Calculated properties

We ran ωB97M-V//ωB97X-D3(BJ) on gaseous Al(SiCl3)Cl2 (name: dichloro(trichlorosilyl)aluminium) and found that its Al 3p character of the excess-electron orbital in the relaxed anion is 37 %, its Al 3s character of the excess-electron orbital in the relaxed anion is 26 %, its Cl 3p character of the excess-electron orbital in the relaxed anion is 19 %, its Si 3s character of the excess-electron orbital in the relaxed anion is 5 %, its proportion of the added electron's orbital lying outside the occupied shells of the free atoms at the optimized anion geometry is 9 % and its root-mean-square radius of the excess electron's orbital at the optimized anion geometry is 2.2 Å. We ran ωB97M-V//ωB97X-D3(BJ) on gaseous AlH2(OEt) (name: ethoxodihydridoaluminium) and found that its Al 3p character of the excess-electron orbital in the relaxed anion is 67 %, its Al 3s character of the excess-electron orbital in the relaxed anion is 14 %, its H 1s character of the excess-electron orbital in the relaxed anion is 7 %, its O 2p character of the excess-electron orbital in the relaxed anion is 5 %, its proportion of the added electron's orbital lying outside the occupied shells of the free atoms at the optimized anion geometry is 7 % and its root-mean-square radius of the excess electron's orbital at the optimized anion geometry is 2.3 Å. We ran ωB97M-V//ωB97X-D3(BJ) on gaseous AlMe2(OCH2CF3) (name: dimethyl(2,2,2-trifluoroethoxo)aluminium) and found that its Al 3p character of the excess-electron orbital in the relaxed anion is 47 %, its Al 3s character of the excess-electron orbital in the relaxed anion is 19 %, its H 1s character of the excess-electron orbital in the relaxed anion is 6 %, its C 2p character of the excess-electron orbital in the relaxed anion is 6 %, its proportion of the added electron's orbital lying outside the occupied shells of the free atoms at the optimized anion geometry is 15 % and its root-mean-square radius of the excess electron's orbital at the optimized anion geometry is 2.4 Å. We ran ωB97M-V//ωB97X-D3(BJ) on gaseous AlHBr2 (name: dibromohydridoaluminium) and found that its Al 3p character of the excess-electron orbital in the relaxed anion is 42 %, its Al 3s character of the excess-electron orbital in the relaxed anion is 26 %, its Br 4p character of the excess-electron orbital in the relaxed anion is 17 %, its H 1s character of the excess-electron orbital in the relaxed anion is 7 %, its proportion of the added electron's orbital lying outside the occupied shells of the free atoms at the optimized anion geometry is 8 % and its root-mean-square radius of the excess electron's orbital at the optimized anion geometry is 2.1 Å.